{"formula": "F12P2Pb", "sg": "P-4m2", "xc": "crystal optics for second-harmonic generation (r2SCAN+rVV10's bands, shifted to HSE06's gap)", "shortest phase-matching SHG output wavelength [nm]": 388, "birefringence at a wavelength of 1064 nm": 0.015, "Poynting-vector walk-off ρ (optimal PM direction, λ = 1064 nm) [°]": 0.6}